First-principles data

crystal; space group; case; method; result
(0 1 0)-oriented PtPd3Ni2Si3 surface; Amm2, No. 38; 21.1 Å thick; LDA; work function Φ 4.82 eV
spinel ZnIn2O4; Fd-3m, No. 227; -; SevenNet-0 (machine-learned potential); atomic volume 13.3 Å³/atom